DFT (PBEsol) predicts that SrTi3O7 (space group P21/m) (remark: doubtful: two programs disagree under PBEsol) has a 193 nm extinction coefficient of 1.094.
DFT (PBEsol) predicts that B2 PtAl has a 193 nm extinction coefficient of 1.712.